First-principles data

Formula  Symmetry  Method  Enthalpy of formation [eV/atom]
Ba3ZrTi2O9  P-3m1  SevenNet-l3i5 (machine-learned potential)  -3.1
CrCo2Ge Heusler alloy  -  r2SCAN-L  -0.1
Nb2Co3Si  P63/mmc  SOGGA  -0.6
Al4N2PAs  Pmm2  r2SCAN+D3(BJ)  -0.4
cubic TiLaO3  -  r²SCAN  -3.5
CsTaCl3  P6_3/mmc  MACE-MPA-0 (machine-learned potential)  -1.3
SrBi2O6  P-31m  r²SCAN  -1.5
SiGeO4  I-4  GGA-PBEsol  -2.2
Y2S2Te  Immm  r²SCAN  -2.2
Cr2Mo5  C2/m  MACE-MPA-0 (machine-learned potential)  0.1
AuAlS2  P4_2/m  r²SCAN  -0.8
Pt7Sn  Fm-3m  r²SCAN  -0.2